epsilon-iron monosilicide, cobalt on the iron site (CoFe), with 25% cobalt by rSCAN (remark: doubtful: the moment doesn't fit the electron count, so bands are partly filled on this k-mesh) → calculated E_gap (HOMO-LUMO) 0.000 eV
Zr3Al, thin film exposing the (0001) face, ≈10-Å-thick layer by LDA → work function 4.24 eV